Calculated properties

Task: estimate the BEEF-vdW result for Sc7SnGeTe2 (space group #8) (remark: doubtful: it includes the strain energy of another functional's geometry).
Answer: energy of mixing from Sc7Ge2Te2 and Sc7Sn2Te2 in the Imm2 structure 2.273 meV/atom